Simulation summary

formula; symmetry; case; method; remark; result
WNi7; Fm-3m, No. 225; +2.4% uniaxial deformation along [111], cell otherwise fixed; MEAM (force field); -; "strain energy E_s 8.886 meV per atom; σ_uniaxial (tensile > 0) 10.03 GPa"
TaMo7; P4/mmm, No. 123; uniaxial [110] strain of -0.8%; r²SCAN; -; "strain energy E_s 1.392 meV per atom; σ_uniaxial (tensile > 0) -3.326 GPa"
Nb7Cu; I4/mmm; +5.4% shear strain between [001] and [100]; GFN1-xTB (tight binding); -; "strain energy E_s 7.904 meV per atom; τ 2.644 GPa"
CaPd4O8; R-3m, No. 166; -1.5% equibiaxial strain in (0001); GGA-PBEsol; -; "strain energy E_s 4.379 meV per atom; average in-plane stress (tensile positive) -3.417 GPa"
HfS3; P21/m; +0.5% uniaxial strain along [010]; rev-vdW-DF2; -; "strain energy E_s 0.201 meV per atom; σ_uniaxial (tensile > 0) 0.728 GPa"
BeHg4Te5; I-4, No. 82; +1.6% equibiaxial strain in (001); PET-OMat-S (machine-learned potential); -; "strain energy E_s 2.117 meV per atom; average in-plane stress (tensile positive) 0.632 GPa"
Ag12CuAu; Cmmm, No. 65; uniaxial [100] strain of +0.5%; SevenNet-l3i5 (machine-learned potential); -; "strain energy E_s 0.057 meV per atom; σ_uniaxial (tensile > 0) 0.208 GPa"
epsilon-Ti2N; P4_2/mnm, No. 136; uniaxial [001] strain of -3%; PET-OMat-S (machine-learned potential); -; "strain energy E_s 12.20 meV per atom; σ_uniaxial (tensile > 0) -10.76 GPa"
V3Mo4; I4/mmm, No. 139; +1.5% biaxial strain parallel to (110), zero out-of-plane strain; PET-OMAD-S (machine-learned potential); -; "strain energy E_s 9.337 meV per atom; average in-plane stress (tensile positive) 6.764 GPa"
Co9Cu5; Amm2; +1.2% biaxial strain in the (001) plane; GGA-PBEsol; doubtful; strain energy E_s 3.419 meV per atom
Fe6Co2Pt3Ni; Amm2, No. 38; +2.25% equibiaxial strain in (100); EAM (force field); -; "strain energy E_s 1.609 meV per atom; average in-plane stress (tensile positive) 0.346 GPa"
Hf4CoP; P4/mcc; -0.75% uniaxial strain along [001]; r²SCAN; doubtful; strain energy E_s 0.637 meV per atom
BaSrPbF6; Imm2, No. 44; uniaxial [100] strain of +2%; GGA-PBEsol; -; "strain energy E_s 1.262 meV per atom; σ_uniaxial (tensile > 0) 1.395 GPa"
Cu2CdGeTe4; I-4, No. 82; -3% equibiaxial strain in (001); SevenNet-l3i5 (machine-learned potential); -; "strain energy E_s 7.802 meV per atom; average in-plane stress (tensile positive) -1.429 GPa"
ZnAl2SnN4; Pm, No. 6; +2% biaxial strain parallel to (001), zero out-of-plane strain; GGA-PBEsol; -; "strain energy E_s 11.16 meV per atom; average in-plane stress (tensile positive) 7.747 GPa"
ordered CsHgBrI1.5Cl0.5; Pm, No. 6; uniaxial [001] strain of -1.6%; r²SCAN; -; "strain energy E_s 0.348 meV per atom; σ_uniaxial (tensile > 0) -0.113 GPa"